DFT results

We ran DFT (PBEsol) on orthorhombic Ta₃WN₄ (space group Imm2, No. 44) ((010) in-plane biaxial strain of +1%) and found that its density of states within about 0.2 eV of the Fermi level is 0.287 states/eV per atom, its energy relative to the unstrained cell is 4.879 meV/atom and its mean in-plane stress, positive in tension is 7.473 GPa.